DFT results

DD-PBE0 on HSE06 geometries gives Nb on Hf's site next to a vacancy of O in monoclinic HfO2 [P21/c] (charge 0, spin 1/2, on the O site with 4 Hf at a mean 2.20 Å, about C1 symmetry, nucleus: Hf with 7 O at 2.04 to 2.26 Å, 3.32 Å from the atom with the most spin) (remark: hardly checked against measurements for such a metal; the isotropic part lacks core polarization) an isotropic component of the ¹⁷⁷Hf hyperfine tensor of 7.20 MHz and a ¹⁷⁷Hf anisotropic hyperfine parameter b (A∥ = a + 2b) of 0.28 MHz.